Computed values

We ran transition-state theory on RPBE with r2SCAN+rVV10's prefactor on a single Ru adatom on Cu(111) with Si in a quarter of its top layer (remark: not checked against measurements; a lower site may have been missed; functionals disagree on its spin; the added element's arrangement is assumed) and found that its k_hop per path along the easiest direction (T = 25 °C) is 7.7e-11 s⁻¹, its k_hop per path along the easiest direction (T = 100 °C) is 2.9e-06 s⁻¹, its k_hop per path along the easiest direction (T = 250 °C) is 0.47 s⁻¹ and its k_hop per path along the easiest direction (T = 400 °C) is 370 s⁻¹.

We ran transition-state theory on PBEsol on a single W adatom on the Ru(0001) surface whose outermost layer is one-quarter Mn (remark: not checked against measurements; the added element's arrangement is assumed) and found that its k_hop per path along the easiest direction (T = 25 °C) is 0.0020 s⁻¹, its k_hop per path along the easiest direction (T = 100 °C) is 2.2 s⁻¹, its k_hop per path along the easiest direction (T = 250 °C) is 6500 s⁻¹ and its k_hop per path along the easiest direction (T = 400 °C) is 540000 s⁻¹.